DFT results

Q: What does r2SCAN+rVV10 give for CsTbS2 in P63/mmc?
A: The volume is 29 Å³ per atom.

Q: What does DFT (r2SCAN) give for the V$_2$RuGe (110) surface in F-43m?
A: The surface energy is 1.9 J/m².

Q: What does DFT (r2SCAN) give for CrTiSe$_4$ in P2/m?
A: The density is 5.22 g/cm³, the energy above competing phases is 30 meV/atom, the cohesive energy is 4.01 eV/atom and the states at Fermi level is 0.39 per eV per atom.

Q: What does DFT (r2SCAN) give for TaRh$_4$Al$_5$ in P4/mmm?
A: The formation energy is -1.0 eV per atom.

Q: What does r2SCAN+rVV10 give for MnNb$_3$Se$_8$ in P-6m2?
A: The largest atomic moment is 3.21 μB, the magnetisation is 0.11 T, the size of the spin polarisation at Fermi level is 70 % and the lead of parallel spins over the best other order is -28 meV per magnetic atom.

Q: What does DFT (r2SCAN) give for the (010) surface of B-Ta2O5 in C2/c?
A: The surface energy is 1.2 J/m².

Q: What does r2SCAN+rVV10 give for PbSnSe$_2$ in R-3m?
A: The elongation of the equilibrium shape is 1.01, the flatness of the equilibrium shape is 1, the mean surface energy of the equilibrium shape is 0.368 J/m², the formation energy of a 5 nm particle is -0.467 eV per atom and the sphericity of the equilibrium shape is 0.95.

Q: What does r2SCAN+rVV10 give for Cd$_4$SeS$_3$ in P-43m?
A: The density is 5.02 g/cm³, the energy above competing phases is 6 meV/atom and the cohesive energy is 2.92 eV/atom.

Q: What does DFT (r2SCAN) give for the PrMg$_2$Ni$_7$Al$_2$ (10-14) surface in R-3m (spin polarisation off)?
A: The surface energy is 1.6 J/m².

Q: What does DFT (r2SCAN) give for Ba$_2$YCoO$_5$ in P2$_1$/c?
A: The formation energy is -2.8 eV per atom.

Task: estimate the band alignment in G0W0 (on r2SCAN's bands) result for the (110) surface of Ga2GeO5 in Pnnm.
Answer: electron affinity by G0W0 at the most stable face 5.50 eV

Task: estimate the DFT (r2SCAN) result for Tm2GeS in I41/amd.
Answer: volume 22 Å³ per atom

Q: What does DFT (r2SCAN) give for samarium metaphosphate in C222₁, no. 20?
A: The bulk modulus is 79 GPa.

Q: What does G0W0 with spin-orbit coupling give for Ga3AsTeSe2 in Cm?
A: The theoretical band gap is 1.2 eV.

Task: estimate the r2SCAN+rVV10 result for the chalcopyrite AgGaSe$_2$ (110) surface.
Answer: semilocal electron affinity 4.71 eV and semilocal ionisation energy 5.64 eV

Q: What does HSE06 with spin-orbit coupling where it matters, at 300 K give for CdAlAsSe in R3m?
A: The density-of-states mass of the holes in HSE06 is 0.47 mₑ.